DFT results

[ωB97X-D3(BJ)] gaseous YEt2(NH2)⁻, doublet, rearranged, anion of: amidodiethylyttrium: minimum interatomic separation between Y and C = 2.402 Å, yttrium–nitrogen distance = 2.182 Å
[ωB97X-D3(BJ)] gaseous YCp2H⁺, doublet, rearranged, cation of: bis(cyclopentadienyl)hydridoyttrium: minimum interatomic separation between Y and C = 2.453 Å, minimum interatomic separation between Y and H = 2.470 Å